Calculated properties

crystal, space group, functional, average electron effective mass [mₑ], observed
orthorhombic CrCo2NaF8, Cmmm, r2SCAN+U, 2.90, -
orthorhombic MoCuCs2S4, Fddd, r2SCAN+rVV10, 3.10, -
hexagonal Ba4OBr6, P63mc, r2SCAN+rVV10, 0.57, -
trigonal NpPdCaO6, P-31c, r2SCAN, 5.50, -
rhombohedral Rb3B6O10Cl, R3m, r2SCAN, 0.51, -
orthorhombic C16H12N2O8Zn, Fdd2, r2SCAN+rVV10, 8.00, -
monoclinic NiZnAs2O7, P21/c, r2SCAN+U, 0.36, -
YbO2, C2/m, r2SCAN, 29.00, -
C8H8FNO2, P21/c, r2SCAN+rVV10, 3.90, -
rhombohedral Zr4AcLa3O14, R-3m, r2SCAN, 1.30, -
monoclinic C6H4BrNO, P21/c, r2SCAN+rVV10, 12.00, -
triclinic C20H24BrNO3, P1, r2SCAN+rVV10, 8.60, -
trigonal Mn2TlCs3Br8, P-3m1, r2SCAN+U+rVV10, 2.80, -
monoclinic ZrMgNa2S4, P2/m, r2SCAN, 0.66, -
rhombohedral NbPuO6, R-3, r2SCAN, 1.30, -
monoclinic SnCsAs, C2/m, r2SCAN+rVV10, 0.07, -
tetragonal CaAlCmO4, I4mm, r2SCAN, 0.88, -
tetragonal GaBiO2S, P4mm, r2SCAN, 0.32, -
hexagonal LuCaNaH6, P-6, r2SCAN, 1.10, -
triclinic AgCaF5, P-1, r2SCAN, 12.00, -
C8H8CaO8, P-1, r2SCAN+rVV10, 2.10, -
monoclinic WYbN3, C2/c, r2SCAN, 20.00, -
triclinic CaMn2P4O14, P1, r2SCAN+U, 5.50, -
NiN2Se2, C2/m, r2SCAN+rVV10, 0.79, -
monoclinic CrRbP2Se2S5, C2, r2SCAN+rVV10, 3.70, -
cubic Sr8ON4, F-43m, r2SCAN+rVV10, 0.83, -
monoclinic UAcS4, C2/c, r2SCAN+rVV10, 3.80, -
orthorhombic NpAuFrSe3, Cmcm, r2SCAN+rVV10, 4.50, -
tetragonal tungsten trioxide, P4/ncc, r2SCAN, 0.32, "WO3 (P21/c): electron mass = 0.9 m_e (298 K, approximate value)"
cubic MoTaRa2O6, Fm-3m, r2SCAN+U, 0.66, -
orthorhombic lead sulfate, Pnma, r2SCAN, 1.70, -
K4Ge(P2S6)2, C2/c, r2SCAN+rVV10, 2.90, -